BLYP predicts that rock-salt yttrium monoselenide has an elastic constant C44 of 12.44 GPa, a Poisson's ratio (Hill average) of 0.330, a longitudinal speed of sound in a polycrystal of 4.380 km/s, a transverse speed of sound in a polycrystal of 2.209 km/s and an elastic Debye temperature of 251.1 K.